Co4GaGe3 (R3) was studied in r2SCAN, where its second-highest principal plasma energy divided by the highest equals 0.96, its solar absorptivity of a planar surface equals 49 %, its visible light transmission (VLT) at 10 nm film thickness equals 21 %, its LSPR quality factor −ε′/ε″ (λ = 633 nm) equals 0.00, its R at 633 nm equals 56 % and its reflectance difference between polarizations at 633 nm equals 0 points. Within Meep, on r2SCAN, α-tungsten monoboride (I4₁/amd, No. 141) (gap: HSE06) is found to have a mask's best-focus shift between two pitches of 5.4 nm and a contrast for dense lines and spaces on the mask of 95.3 %. Within r2SCAN+rVV10, zircon-type scandium phosphate (I4₁/amd, No. 141) is found to have a compression modulus of 178 GPa. Within r2SCAN+rVV10, Nb₂Se (P4/nmm, No. 129) is found to have a ΔE_f of -0.63 eV atom⁻¹. Within PBEsol+U, on the structure from r2SCAN+U, of the electrons alone, at long wavelengths, Magnéli phase trivanadium pentoxide (P2/c, No. 13) is found to have a n_max − n_min of 0.419 and an optical index n of 3.209. Within Boltzmann equation in the hybrid HSE06, Cu₂GaBS₄ (I4̄, No. 82) is found to have a HSE06 BTE fraction of phonon thermal conductivity arising from intermode tunneling at 300 K of 1.97 %, a κ_L anisotropy (max/min) at 300 K from the HSE06 phonon BTE of 1.05, a lowest principal lattice thermal conductivity (LTC) at 300 K from an HSE06 phonon BTE calculation of 5.83 W m-1 K-1, a HSE06-BTE average phonon linewidth normalized by frequency at 300 K of 1.99 % and a κ_l,avg (HSE06, T = 300 K) of 5.94 W m-1 K-1. Within r2SCAN, Y₄ZnS₂(131) (Cmcm, No. 63) is found to have an E_surf of 1.04 J m-2. SnTe3 (P21/m) was studied in r2SCAN+rVV10, where its ΔE_f equals -0.08 eV atom⁻¹. Within r2SCAN+rVV10, TaReSi (P6̄2m, No. 189) is found to have a shear modulus G of 129 GPa and a Young's modulus of elasticity of 335 GPa. Within r2SCAN+U, SrSCl (C2/m, No. 12) is found to have a mean atomic volume of 27.0 Å3/atom. Within r2SCAN, Cd₂(SO₄)(OH)₂(201̄) (C2/c, No. 15) is found to have an E_surf of 0.51 J m-2. ThPtAl₆ (P4/mmm, No. 123) was studied in the bands' velocities (r2SCAN, with PBEsol's spin-orbit correction), where its r²SCAN intraband plasma frequency with spin-orbit coupling correction, if any equals 3.44 eV. Ga₃PO₇ (R3m, No. 160) (temperature: 300, mass of: P, mass: 74.9) was studied in Boltzmann equation in PET-MAD, on a structure that the potential relaxed and DFT didn't, with P's mass set to 74.9, where its wave-like tunneling fraction of κ_L at 300 K from the Boltzmann transport equation with a machine learning potential and one element's atomic mass altered equals 7.36 %, its MLP-BTE ratio of four-phonon to total scattering for heat-conducting modes at T = 300 K, with the mass of one atomic species altered equals 27.9 %, its Λ_50 at 300 K (phonon BTE, MLIP, mass of one element changed) equals 20.0 nm, its a-axis lattice thermal conductivity at 300 K (BTE, machine-learned potential, atomic mass of one element modified) equals 4.54 W m-1 K-1, its b-axis lattice thermal conductivity κ_lat at 300 K with mass substitution on one element (machine-learned interatomic potential, phonon BTE) equals 4.54 W m-1 K-1 and its κ_lat,c (300 K, BTE, ML potential, mass substitution on one element) equals 4.80 W m-1 K-1. AuSiP (R3m, No. 160) was studied in HSE06 with spin-orbit coupling where it matters, averaged at 300 K, over all directions, where its avg. m_h* at the HSE06 level equals 0.69 mₑ. NdPtGe(114) (I4₁md, No. 109) was studied in r2SCAN, where its E_surf equals 1.29 J m-2. CaLa₂Sb₂ (I4/mmm, No. 139) was studied in r2SCAN+rVV10, where its second-highest principal plasma energy divided by the highest equals 1, its solar absorptivity of a planar surface equals 63 %, its visible light transmission (VLT) at 200 nm film thickness equals 1 %, its LSPR quality factor −ε′/ε″ (λ = 555 nm) equals 0.00, its R at 555 nm equals 35 % and its reflectance difference between polarizations at 555 nm equals 3 points.